DFT results

| Crystal | Symmetry | System | Method | Work function [eV] |
|---|---|---|---|---|
| W4Mo3(11-20) slab | R3m | 8.9 Å thin film | hybrid DFT (HSE06) | 4.84 |